Q: What does HSE06 hybrid DFT give for monoclinic Mg6Se4TeS (Cm)?
A: The calculated smallest direct gap is 2.778 eV and the hole mass (harmonic mean over directions) is 0.566 m_e.

Task: estimate the r²SCAN+D3(BJ)-ATM result for trigonal LiRhS2 (P-3m1) (remark: without LO-TO splitting).
Answer: highest zone-center phonon 329 cm-1

Q: What does r2SCAN meta-GGA give for MgLa2GaN (P4/mmm)?
A: The density of states within about 0.4 eV of the Fermi level is 0.406 states/eV per atom and the highest zone-centre vibration of the computed cell is 449.5 cm⁻¹.

Task: estimate the DFT-LDA result for rhombohedral BaCaCuIn (R3m) (remark: doubtful: it includes the strain energy of another functional's geometry).
Answer: formation energy -0.17 eV/atom

Task: estimate the r²SCAN+D3(BJ) result for Sc2InGaO6 (P-3m1).
Answer: volume 12.1 Å³/atom

Task: estimate the OFR2 result for ScIr2Ga2 (I4/mmm).
Answer: volume 16.7 Å³/atom

Task: estimate the PET-OMat-S (machine-learned potential) result for tetragonal ordered Hf0.5Zr1.5Au (P4mm).
Answer: shear modulus (Hill average) 44.05 GPa, Young's modulus (Hill average) 117.3 GPa, elastic constant C11 174.0 GPa, elastic constant C12 69.27 GPa, elastic constant C13 103.9 GPa and elastic constant C33 141.2 GPa

Task: estimate the LDA+SOC result for tetragonal RuAl7 (P4/mmm).
Answer: density of states within about 0.2 eV of the Fermi level 0.403 states/eV per atom

Q: What does MS2 give for triclinic NaCuHgGeSSe3 (P1) (remark: doubtful: it includes the strain energy of another functional's geometry)?
A: The formation energy is -0.40 eV/atom.

Q: What does DFT (PBEsol) give for monoclinic Pt2AgAu (P2/m)?
A: The bulk modulus is 214 GPa.

Task: estimate the rMS-RPBEl result for tetragonal La3Au (P4/mmm).
Answer: density of states within about 0.2 eV of the Fermi level 1.457 states/eV per atom and mean Fermi velocity 2.962 10⁵ m/s

Q: What does DFT (PBEsol) give for cubic MgIrAgAl (F-43m)?
A: The elastic Debye temperature is 295.2 K.